Computed values

With r2SCAN, we obtain for Cu3AlGa2Te6 in P31m, No. 157 a bulk modulus of 52 GPa.
With HSE06, we obtain for Al substituting for Si (next to 4 Si) in GeSi2 in Pmna (1 in 16) (remark: doubtful: the k-points may have missed a band edge, or a crossing of bands) a calculated widest gap near the Fermi level of 0.871 eV.
With MEAM (force field), we obtain for a (010)-oriented Pt7Cu5 surface in C2/m, No. 12 (8.1 Å slab) a surface energy of 2.1 J/m2.
With r2SCAN, we obtain for an O_i^{0} center in MnAu9Ag2 in P4/mmm, No. 123 (24-site supercell) (remark: not the ground state) a largest shift of a host atom of 0.377 Å.
With r2SCAN, we obtain for a (11-20)-oriented CoCu5Al surface in R3m, No. 160 (5.1 Å slab) a work function of 4.3 eV.
Calculations on a H_i^{0} center in Ga4Al2PAs5 in P1, No. 1 (24-atom supercell, referenced to the pure elements) with WC (remark: doubtful: it includes the strain energy of another functional's geometry) yield a formation energy of 1.6 eV.
With HSE06, we obtain for a Pt_Si^{0} center (site 2 of 3) in La2ScPt3Si4 in P-4m2, No. 115 (30-site supercell) a density of states within about 0.4 eV of the Fermi level of 0.380 states/eV per atom.
With HSE06, we obtain for a P_Te center in Ti2Te3 in R-3, No. 148 (1 of 18 replaced) a substitution energy of -0.1 eV.
Calculations on Ag13In2 in P-1, No. 2 with HSE06 (remark: doubtful: it includes the strain energy of another functional's geometry) yield a formation energy of 0.0 eV/atom.
With PBEsol, we obtain for a (111)-oriented EuPd3 surface in Pm-3m, No. 221 (4.7 Å slab) a mean distance to the nearest neighbour of 2.756 Å, a distance between the film's outermost nuclei of 3.089 Å and a shortest distance between two atoms of 2.694 Å.
Experimentally, undoped InSe (γ, R3m) has a band gap of 1.29 eV. With HSE06+D3(BJ), we obtain for a Hf_In center (site 2 of 2) in γ-indium monoselenide in R3m, No. 160 (1 of 14 replaced) a calculated widest gap near the Fermi level of 0.824 eV and a calculated gap between filled and empty levels of 0.000 eV.
With PBEsol, we obtain for Ba2CN2BrCl in P1 (remark: doubtful: it relaxed to a cell whose proportions differ from the given one's by over 8%) an electron effective mass of 0.45 m_e.
With TM, we obtain for a (110)-oriented Y2SbTe surface in P4/mmm, No. 123 (18.3 Å slab) (remark: doubtful) a density of states within about 0.2 eV of the Fermi level of 0.362 states/eV per atom.
Calculations on the (110) surface of Nb3W4Mo in P4mm (9.0 Å film) with HSEsol (remark: doubtful: it includes the strain energy of another functional's geometry) yield a surface energy of 3.3 J/m2.
With r2SCAN+SOC, we obtain for a Sc_Zr center (site 1 of 2) in ZrCuGa in P-6m2, No. 187 (1 of 12 replaced) a density of states within about 0.4 eV of the Fermi level of 0.416 states/eV per atom.
With PBEsol+DMFT, we obtain for a He_i^{0} center in Ta3CrSe8 in P-6m2, No. 187 (36-site supercell) (remark: not the ground state) a largest lasting moment of a d shell in the paramagnet of 2.351 μB and a largest instantaneous moment of a d shell of 2.891 μB.
With r2SCAN, we obtain for Au2Ag2Sn in C2/c, No. 15 a formation energy of 0.0 eV/atom.
Calculations on Al substituting for In (site 1 of 3) in Pt3In2 in P63/mmc (1 in 16) with mBEEF (remark: doubtful) yield a density of states within about 0.4 eV of the Fermi level of 0.211 states/eV per atom.
Calculations on a (100)-oriented ordered Sn0.5Ge0.25Si0.25 surface in Ama2, No. 40 (film thickness: 8.5 Å, termination: H) with SG4 yield an ionization potential of 4.4 eV.
Calculations on an Ag_Sn^{0} center (site 2 of 3) in La2AgAu3Sn4 in P-4m2, No. 115 (30-site supercell) with r2SCAN yield a mean outward shift of the defect site's first shell of neighbours of 0.050 Å and a largest shift of a host atom of 0.143 Å.
With r2SCAN, we obtain for a Zn_Al center in YCu2Al3 in P6/mmm, No. 191 (1 of 18 replaced) a substitution energy of 0.0 eV.
Calculations on an In_Mg center (site 1 of 3) in CaMg5As4 in P-3m1, No. 164 (1 of 35 replaced) with BEEF-vdW (remark: doubtful: the moment doesn't fit the electron count, so bands are partly filled on this k-mesh) yield a net spin moment of the cell of 0.502 μB and a largest spin moment on one atom of 0.109 μB.
Calculations on Fe2Al in I4_1/amd, No. 141 with HSE06 yield a calculated band gap of 0.0 eV.
Calculations on the (100) surface of Y6SiTe3S2 in C2/m (10.0 Å film) with r2SCAN+SOC yield a work function of 2.9 eV.